Computed values

MoNi9Ge2 (space group P4/mmm) was studied in r2SCAN meta-GGA, where its absolute value of the nuclear quadrupole coupling constant of germanium equals 4.04 MHz and its position of the highest-frequency peak in the germanium NQR spectrum equals 0.674 MHz.
LiSbBr6 (space group C2/m) was studied in r2SCAN+rVV10, where its absolute value of the nuclear quadrupole coupling constant of antimony equals 8.14 MHz and its position of the highest-frequency peak in the antimony NQR spectrum equals 2.36 MHz.
Within r2SCAN meta-GGA, ScNi4Ga2Al (space group R-3m) is found to have an absolute value of the nuclear quadrupole coupling constant of gallium of 6.37 MHz, a position of the highest-frequency peak in the gallium NQR spectrum of 3.19 MHz, an Al-site Vzz of -0.40 ×10²¹ V/m², a (Vxx − Vyy)/Vzz at the Al site of 0.00, an absolute value of the nuclear quadrupole coupling constant of aluminum of 1.41 MHz and a position of the highest-frequency peak in the aluminum NQR spectrum of 0.423 MHz.
Zr3IrAu2Al3 (space group P-62m) was studied in r2SCAN meta-GGA, where its absolute value of the nuclear quadrupole coupling constant of aluminum equals 4.70 MHz and its position of the highest-frequency peak in the aluminum NQR spectrum equals 1.40 MHz.
ScCrPoO6 (space group P-31c) was studied in r2SCAN meta-GGA, where its absolute value of the nuclear quadrupole coupling constant of chromium equals 2.35 MHz, its position of the highest-frequency peak in the chromium NQR spectrum equals 1.18 MHz, its Po-site Vzz equals 10.6 ×10²¹ V/m², its (Vxx − Vyy)/Vzz at the Po site equals 0.20, its O-site Vzz equals 10.1 ×10²¹ V/m² and its (Vxx − Vyy)/Vzz at the O site equals 0.92.
KNO (space group C2/m) was studied in r2SCAN meta-GGA, where its absolute value of the nuclear quadrupole coupling constant of nitrogen equals 4.11 MHz, its position of the highest-frequency peak in the nitrogen NQR spectrum equals 3.61 MHz, its O-site Vzz equals 22.2 ×10²¹ V/m², its (Vxx − Vyy)/Vzz at the O site equals 0.39, its absolute value of the nuclear quadrupole coupling constant of oxygen equals 13.7 MHz and its position of the highest-frequency peak in the oxygen NQR spectrum equals 4.00 MHz.
LaYZn2Ge2 (space group P6_3/mmc) was studied in r2SCAN meta-GGA, where its absolute value of the nuclear quadrupole coupling constant of germanium equals 16.9 MHz and its position of the highest-frequency peak in the germanium NQR spectrum equals 2.82 MHz.
CuGaBrCl3 (space group P1) was studied in r2SCAN+rVV10, where its absolute value of the nuclear quadrupole coupling constant of gallium equals 0.870 MHz, its position of the highest-frequency peak in the gallium NQR spectrum equals 0.487 MHz, its Br-site Vzz equals 36.1 ×10²¹ V/m², its (Vxx − Vyy)/Vzz at the Br site equals 0.64, its absolute value of the nuclear quadrupole coupling constant of bromine equals 269 MHz and its position of the highest-frequency peak in the bromine NQR spectrum equals 144 MHz.
Within r2SCAN meta-GGA, Ba2NiPd3Sb4 (space group P-4m2) is found to have an absolute value of the nuclear quadrupole coupling constant of nickel of 3.66 MHz and a position of the highest-frequency peak in the nickel NQR spectrum of 1.83 MHz.
Ba2Eu2BiAsO (space group I4mm) was studied in r2SCAN+rVV10, where its absolute value of the nuclear quadrupole coupling constant of bismuth equals 24.8 MHz, its position of the highest-frequency peak in the bismuth NQR spectrum equals 4.13 MHz, its As-site Vzz equals -1.34 ×10²¹ V/m², its (Vxx − Vyy)/Vzz at the As site equals 0.00, its absolute value of the nuclear quadrupole coupling constant of arsenic equals 10.1 MHz and its position of the highest-frequency peak in the arsenic NQR spectrum equals 5.05 MHz.
Within r2SCAN meta-GGA, Ca4ScHf3As8 (space group R-3m) is found to have an absolute value of the nuclear quadrupole coupling constant of hafnium of 320 MHz and a position of the highest-frequency peak in the hafnium NQR spectrum of 62.3 MHz.
Within r2SCAN meta-GGA, Ti2PdZn (space group I4/mmm) is found to have an absolute value of the nuclear quadrupole coupling constant of palladium of 122 MHz, a position of the highest-frequency peak in the palladium NQR spectrum of 36.5 MHz, a Zn-site Vzz of -4.21 ×10²¹ V/m², a (Vxx − Vyy)/Vzz at the Zn site of 0.00, an absolute value of the nuclear quadrupole coupling constant of zinc of 12.4 MHz and a position of the highest-frequency peak in the zinc NQR spectrum of 3.73 MHz.
Na2Cu2MnTe4 (space group C2/m) was studied in r2SCAN meta-GGA, where its absolute value of the nuclear quadrupole coupling constant of copper equals 9.74 MHz, its position of the highest-frequency peak in the copper NQR spectrum equals 5.38 MHz, its Mn-site Vzz equals 1.86 ×10²¹ V/m², its (Vxx − Vyy)/Vzz at the Mn site equals 0.11, its absolute value of the nuclear quadrupole coupling constant of manganese equals 14.9 MHz and its position of the highest-frequency peak in the manganese NQR spectrum equals 4.45 MHz.
Within r2SCAN meta-GGA, Sm(SO4)(OH) (samarium hydroxysulfate) (space group P2_1/c) is found to have an absolute value of the nuclear quadrupole coupling constant of sulfur of 2.80 MHz and a position of the highest-frequency peak in the sulfur NQR spectrum of 1.46 MHz.
LiEuTiO4 (space group Pbcm) was studied in r2SCAN meta-GGA, where its absolute value of the nuclear quadrupole coupling constant of titanium equals 11.1 MHz and its position of the highest-frequency peak in the titanium NQR spectrum equals 2.28 MHz.
Within r2SCAN meta-GGA, Co2Ni8Pd (space group C2/m) is found to have an absolute value of the nuclear quadrupole coupling constant of palladium of 4.72 MHz and a position of the highest-frequency peak in the palladium NQR spectrum of 1.42 MHz.